Computed values

| Formula | Space group | Functional | Result |
|---|---|---|---|
| C₁₆H₂₀Cl₂NiO₁₀ | P1̄ | r²SCAN+rVV10 | electron effective mass 30.00 electron masses |
| C₁₆H₁₀BrN₄O₃Re | P1̄ | r²SCAN+rVV10 | mean Bader basin volume (Re) 14.2 Å³; mean Bader basin volume (C) 10.4 Å³; mean Bader basin volume (O) 19.6 Å³; mean Bader basin volume (N) 12.5 Å³; mean Bader basin volume (H) 6.7 Å³; mean Bader basin volume (Br) 36.5 Å³ |
| Cu₂Ni₅La₄ | P2/m | r2SCAN meta-GGA | electrons per atom (filled shells, La 5d) 2.4; band centre from the Fermi level (filled shells, La 5d) -2.39 eV; electrons per atom (filled shells, La 4f) 0.2; band centre from the Fermi level (filled shells, La 4f) -1.73 eV; electrons per atom (filled shells, Ni 3d) 8.9; band centre from the Fermi level (filled shells, Ni 3d) -1.85 eV |
| PbTl₂At₄ | Cmmm | r²SCAN+rVV10 | field gradient Vzz (Tl) -2.92 ×10²¹ V/m²; field gradient's asymmetry (Tl) 0.40; field gradient Vzz (Pb) 0.50 ×10²¹ V/m²; field gradient's asymmetry (Pb) 0.47 |
| IrTcCaSi₂ | I4̄m2 | r2SCAN meta-GGA | states at Fermi level with spin-orbit coupling 0.32 per eV per atom |
| Pt₄ZrHf₃ | Pm | r2SCAN meta-GGA | states at the Fermi level 0.60 per eV per atom |
| Al₆PdZr₂ | P3̄m1 | r2SCAN meta-GGA | mean Bader charge (Zr) 1.26 e; mean Bader charge (Pd) -2.75 e; mean Bader charge (Al) 0.04 e |
| SrRa₂Cl₆ | Immm | r²SCAN+rVV10 shifted to the HSE06 gap | onset of direct absorption at 1 per μm 6.67 eV; computed onset above band gap 0.21 eV; onset of direct absorption at 10 per μm 7.26 eV; direct absorption at 589 nm 0.00 per μm; efficiency of an ideal solar cell 0.5 μm thick by direct absorption 0.0 % |
| C₈H₁₀KNO₆S | P1̄ | r²SCAN+rVV10 | elastic constant (C44) 4.9 GPa; elastic constant (C55) 9.3 GPa; elastic constant (C66) 5.2 GPa; elastic constant (C14) 2.5 GPa; elastic constant (C15) 1.7 GPa; elastic constant (C16) -0.5 GPa |
| CoZnI₄ | I4₁/a | r²SCAN+U+rVV10 | quadrupole coupling size (Co) 3.11 MHz; highest NQR line (Co) 0.667 MHz; field gradient Vzz (I) -37.7 ×10²¹ V/m²; field gradient's asymmetry (I) 0.68; quadrupole coupling size (I) 627 MHz; highest NQR line (I) 175 MHz |
| AlAuLa₂Te₅ | Cmc2₁ | r²SCAN+rVV10 | electron effective mass 0.44 electron masses |
| CrIrCl6 | C2 | r²SCAN+U+rVV10 | electron mass within layers 8.3 m_e; electron density of states mass 5.9 m_e; effective density of conduction states at 300 K 3.6e+20 per cm³; distance to the next conduction band of its spin 0.03 eV; distance to the conduction bottom of the other spin 0.73 eV; hole mass 3.1 m_e |
| IrFeBiO₆ | P3̄1c | r²SCAN+U | electrons per atom (filled shells, Bi 6s) 1.4; band centre from the Fermi level (filled shells, Bi 6s) -9.17 eV; electrons per atom (filled shells, Bi 6p) 1.1; band centre from the Fermi level (filled shells, Bi 6p) -5.47 eV; electrons per atom (filled shells, Fe 3d) 5.7; band centre from the Fermi level (filled shells, Fe 3d) -6.88 eV |
| AlCo₃Ti₂ | Cmmm | r2SCAN meta-GGA | elastic constant (C11) 319 GPa; elastic constant (C12) 90.7 GPa; elastic constant (C13) 107 GPa; elastic constant (C22) 318 GPa; elastic constant (C23) 111 GPa; elastic constant (C33) 294 GPa |
| Ti4C2S | Cmcm | r2SCAN meta-GGA | nearest neighbours (Ti–C) 2.10 Å; nearest neighbours (Ti–S) 2.40 Å |
| Al₄Ga₄Mg₃ | Immm | r2SCAN meta-GGA | wavelength (dip in reflectance) 610 nm; reflectance (dip in reflectance) 67 % |